DFT results

DFT-r2SCAN predicts that Ag5 Al6 In1 Ti4 in #69 has a mean distance from In to its 12 nearest neighbours of 2.898 Å.
DFT-HSE06 gives As2 In1 P4 Se12 Tl1 in #1 a mean distance from In to its 12 nearest neighbours of 3.678 Å.